Within r²SCAN, monoclinic HfP4Pd4Zr2 [Pm, #6] is found to have a bulk resistivity times mean free path along the axis where the product is largest of 184 ×10⁻¹⁶ Ω m².

Within r²SCAN, monoclinic IrSr2Zn2 [C2/m, #12] is found to have an E_form of -0.33 eV atom⁻¹.